Simulation summary

| Formula | System | Method | d_avg(Mo–F) [Å] | Mean bond length ⟨Mo–O_w⟩ [Å] | Number of solute–H···OH₂ hydrogen bonds to the outer waters | H-bond count with outer waters (solute as acceptor) |
|---|---|---|---|---|---|---|
| aqueous [MoF4(H2O)2] | octahedral, triplet | B3LYP-D4/C-PCM with 12 explicit outer waters | 1.940 | 2.107 | 4 | 4 |